Zn4Cr3O13 (P-43m)
functional: r²SCAN+U
density: 1.99 g/cc
ΔE vs. competing phases: 94 meV per atom